{"formula": "gaseous SbMe2(OiPr)", "case": "name: isopropoxodimethylantimony", "xc": "binary-encounter-Bethe (BEB) theory on G0W0 levels//ωB97X-D3(BJ)", "remark": "not checked against measurements", "electron energy at the peak of the ionization cross section [eV]": 70}